DFT results

crystal & space group & case & functional & remark & result \\
\hline
Ru4GeSi3 & No. 146 & - & PET-OMat-S (machine-learned potential) & - & compression modulus 186 GPa \\
Zn3MgO4 & No. 6 & - & GGA-PBEsol & - & heat of formation -1.80 eV per atom \\
TiHfCN & No. 160 & - & GGA-PBEsol & - & volume 10.7 Å³/atom \\
GaBiSe2Te & No. 160 & - & PBEsol+D3(BJ) & doubtful: it includes the strain energy of another functional's geometry & heat of formation -0.29 eV per atom \\
AlGa3B4N4P4 & P-6m2 & - & PBE+D3 & doubtful: the gap is so narrow that the bands may be inverted & average electron effective mass 0.11 m₀ \\
Ge2ZrHfO6 & No. 38 & - & GGA-PBE & - & heat of formation -2.39 eV per atom \\
ZrCu & No. 221 & +2% biaxial (111) strain at constant perpendicular cell length & GGA-PBEsol & - & average nearest-neighbour interatomic distance 2.794 Å; d_min(Cu–first shell) 2.794 Å; maximum distance from Cu to its first-shell neighbors 2.844 Å \\
Nb2Cr2CaO9 & No. 41 & - & PBE+U & - & computed k-mesh bandgap (can be wider than the actual bandgap, values under 0.1 eV given as 0) 1.35 eV \\